Calculated properties

N on O's site near the interface of amorphous SiO2 on amorphous InGaZnO4 (1.3 Å into the amorphous InGaZnO4 from interface 1, at a site bonded to 1 Ga + 2 In) was studied in HISS (remark: one site in one model; shallow levels aren't counted; includes a wider rearrangement of the stack; a lower state of another sort isn't counted; a more oxidized form may be more stable), where its stable charge with the Fermi level at the VBM of amorphous InGaZnO4 equals 5 e and its stable charge with the Fermi level at the CBM of amorphous InGaZnO4 equals -1 e.